With PBEsol ΔSCF on r²SCAN+rVV10 geometries, we obtain for a surface Zn atom (bonded to F and 2 O, and to Cl of the adsorbate; 1.0 Å below the adsorbate-free surface's top heavy atom) beside reacted BCl3 (split into BCl2 (on O) and Cl (on Zn)) on fluorinated wurtzite ZnO(10-10) slab, 11.9 F per nm² (coverage 0.75 per nm²) (remark: its lab check passed, but had no case like this; the surface is metastable, as it has a lower form; other products may be lower) a core-level Zn 2p3/2 binding-energy shift (relative to the substrate's own line) of 0.81 eV.